Simulation summary

## ScAl3N4(010) [wurtzite (11-20)]/Bi2MoO6(120) interface
r²SCAN+rVV10 results
work of separation: 1.59 J/m2
shortest distance across the interface: 1.76 Å
interface dipole potential: -0.49 eV